DFT results

Al3Cu2Co2 (C2/m)
functional: PBEsol
average nearest-neighbor distance at the 12-coordinate Al site: 2.638 Å

Cu11Al (C2/m, No. 12)
functional: r2SCAN
average nearest-neighbor distance at the 12-coordinate Al site: 2.554 Å